DFT results

Formula, Symmetry, Case, Theory, Density of states within about 0.4 eV of the Fermi energy [states/eV per atom]
Ta3MoC2, P3m1, "neutral antisite Mo on the Ta sublattice (site 1 of 3), supercell size: 24 atoms", r2SCAN, 0.357
Cu4Al, P213, "Pb at the Al position, on 1 of 8 sublattice sites", r²SCAN+SOC, 0.236
YPd4Al3, R-3m, "Ge at the Al position (7-fold site), on 1 of 12 sublattice sites", r2SCAN, 0.386
Ti6CuZn, P4/mmm, "Ag at the Cu position, on 1 of 4 sublattice sites", HSE06, 0.901
Y2OsNiGe4, Pm, -, PBEsol, 0.503
Zr5Pb3Se, P63/mcm, "S at the Se position, on 1 of 4 sublattice sites", r2SCAN, 0.482
Hf2In4Ga, P4/mbm, -, PBEsol, 0.472
Mo2Re2S5Te3, Pm, -, HISS, 0.305